{"compound": "CaAu3Sn3", "space_group": "P21/m", "system": "(010) surface, 7.0 Å film", "method": "DFT (PBEsol)", "work function Φ [eV]": 4.1}
{"compound": "PtNiF₂", "space_group": "R3̄m", "system": "(112̄0) slab, 8.4 Å thick film", "method": "r²SCAN+rVV10", "work function Φ [eV]": 4.4}
{"compound": "CsK2Br3", "space_group": "Immm", "system": "(010) surface, 13.7 Å film", "method": "PBEsol+D3(BJ)", "ionization potential (IP) [eV]": 5.8}
{"compound": "Ni₂CuAl₄", "space_group": "Amm2", "system": "(010) slab, 6.9 Å thick film", "method": "DFT-LDA", "density of states within about 0.2 eV of the Fermi energy [states/eV per atom]": 0.471}
{"compound": "Zr₄RuRh", "space_group": "P4/mmm", "system": "(101) slab, 6.2 Å thick film", "method": "optB88-vdW", "computed band gap Eg [eV]": 0.0}
{"compound": "beta-GaSe", "system": "B(Se), 1-in-16 replacement", "method": "rVV10", "substitution energy E_sub [eV]": 3.8}
{"compound": "Ru₂Al₃", "space_group": "I4/mmm", "system": "Pt(Ru), 1-in-10 replacement", "method": "r²SCAN+SOC", "density of states within about 0.4 eV of the Fermi energy [states/eV per atom]": 0.213}
{"compound": "Cs2AlH5", "space_group": "P4/mmm", "method": "MGGAC", "effective mass of electrons [m₀]": 0.66}